According to DFT (PBEsol), NiSnPd3Al [No. 187] has a density of 9.821 g/cm³, a mean distance to the nearest neighbour of 2.541 Å, a lattice constant a of 4.342 Å, a lattice constant c of 5.424 Å and a mean distance from the Sn site to its 11 nearest neighbours of 2.745 Å. At the DFT (PBEsol) level, Pb2MgZnSe4 [No. 6] shows a hole mass (harmonic mean over directions) of 0.589 m_e. According to SevenNet-l3i5 (machine-learned potential), ScBiO3 [P-1] has an energy of formation of -2.26 eV per atom. At the r2SCAN meta-GGA level, HfTiRhAu3 [No. 99] shows a reflectance at 589 nm of 49.70 %, a refractive index at 589 nm of 4.044, an extinction coefficient at 589 nm of 2.591 and an extinction coefficient at 193 nm of 2.396. At the N12 level, Ni2Al3 [No. 139] (+1.2% uniaxial strain along [100]) shows a density of states within about 0.2 eV of the Fermi level of 0.252 states/eV per atom, an energy relative to the unstrained cell of 0.708 meV/atom and a uniaxial stress, positive in tension of 1.636 GPa. According to r2SCAN+D3(BJ), C18H12P4 [No. 2] (at 1 GPa) has a volume of 11.5 Å³ per atom. At the r2SCAN+SOC level, TiMo3 [No. 71] shows a density of states within about 0.2 eV of the Fermi level of 0.685 states/eV per atom. According to DFT (PBEsol), L10 NiFe [No. 123] (+1.5% uniaxial strain along [110]) (remark: without LO-TO splitting) has a top optical phonon of 301 cm⁻¹. According to DFT (PBEsol), Cd5Zn2S6Se [R3m] (-3% uniaxial strain along [0001]) has an energy relative to the unstrained cell of 5.495 meV/atom and a uniaxial stress, positive in tension of -2.300 GPa. According to r2SCAN meta-GGA, HfAuMn [I4mm] (remark: not the ground state) has a bulk modulus of 132 GPa. At the DFT (PBEsol) level, InTaO4 [No. 30] shows a computed band gap of 3.33 eV. According to DFT (PBEsol), Co4Pt5In [No. 123] has a density of states within about 0.2 eV of the Fermi level of 1.099 states/eV per atom, a spin polarisation near the Fermi level of -63.30 %, a largest spin moment on one atom of 1.888 μB, an orbital moment of the most magnetic element of 0.086 μB, a shear modulus (Hill average) of 89.94 GPa and a Young's modulus (Hill average) of 238.4 GPa. At the MACE-MPA-0 (machine-learned potential) level, VGe2 [No. 180] (+1.2% biaxial strain in the (11-20) plane) shows an energy relative to the unstrained cell of 4.510 meV/atom and a mean in-plane stress, positive in tension of 3.961 GPa. At the DFT-LDA level, Cs2PbHgCl6 [Fm-3m] (-3.6% uniaxial strain along [111]) (remark: doubtful) shows a mean electron mass of 0.27 electron masses. According to HSE06 hybrid DFT, Ta2Nb3Ti2 [No. 166] has an energy of formation of 0.09 eV per atom. At the DFT-LDA level, Hf6CuTe2 [No. 189] shows a density of states within about 0.2 eV of the Fermi level of 0.467 states/eV per atom.